When Ti5Si3 (pentatitanium trisilicide) in P63/mcm, #193 (structure type Mn5Si3, shear plane (01-10), shear direction [0001], other σ_ij = 0) is calculated with r2SCAN (remark: this method missed its lab check), the ideal shear strength (first peak of the true stress) is 18.0 GPa and the ratio of the ideal strength to the shear modulus is 0.176.

When FeAl in Pm-3m (in shear on (112) along [-1-11], other stresses relaxed) is calculated with PBEsol (remark: the same calculation in r2SCAN missed its lab check; in r2SCAN an instability sets in before the peak), the ideal shear strength (first peak of the true stress) is 12.7 GPa.

We ran PBEsol on CoSi2 (cobalt disilicide) in Fm-3m, #225 (fluorite structure, (110)[1-10] shear, other stress components relaxed) (remark: the same calculation in r2SCAN missed its lab check; in r2SCAN an instability sets in before the peak) and found that its ideal shear strength (first peak of the true stress) is 28.5 GPa.

When BAs in F-43m (under a constant hydrostatic pressure of 4 GPa, in shear on (111) along [11-2], other stresses relaxed, stress and strain counted from the hydrostatic state) is calculated with RPBE (remark: not checked against measurements; another distortion may set in much earlier), the ideal shear strength (first peak of the true stress) is 18.5 GPa and the engineering shear strain at the peak stress is 42 %.

When an ordered substitutional alloy with S occupying 1/16 of the Ge sites in Ge (germanium) in Fd-3m, #227 (F-43m Ge15S cell, zero net charge, (111)[11-2] shear deformation with all other strains free to relax) is calculated with HSE06 on r2SCAN geometries (remark: not checked against measurements; earlier instabilities weren't tested), the ideal shear strength (estimated at r2SCAN's peak strain) is 4.73 GPa.

We ran r2SCAN on an ordered substitutional alloy with C occupying 1/8 of the Al sites in AlN (aluminium nitride) in P63mc, #186 (Al7CN8 on the wurtzite lattice, uncharged Cm cell, pure shear on (10-10) toward [-12-10], all other stresses held at zero) (remark: not checked against measurements; the cell distorts with no load, and only one orientation of that was followed; earlier instabilities weren't tested) and found that its ideal shear strength (first peak of the true stress) is 14.2 GPa, its engineering shear strain at the peak stress is 19 % and its change in the ideal shear strength from the pure host's is -28.9 %.

When Mo2C (molybdenum hemicarbide) in Pbcn, #60 (ζ-Fe2N-type, a shortest and b longest, slip plane (010), shear direction [001], other stresses zero) is calculated with PBEsol (remark: the same calculation in r2SCAN missed its lab check; in r2SCAN an instability sets in before the peak), the ideal shear strength (first peak of the true stress) is 20.5 GPa.

When InAs in F-43m (under a constant hydrostatic pressure of 4 GPa, in shear on (111) along [11-2], other stresses relaxed, stress and strain counted from the hydrostatic state) is calculated with PBEsol (remark: not checked against measurements), the ideal shear strength (first peak of the true stress) is 2.49 GPa and the engineering shear strain at the peak stress is 24.5 %.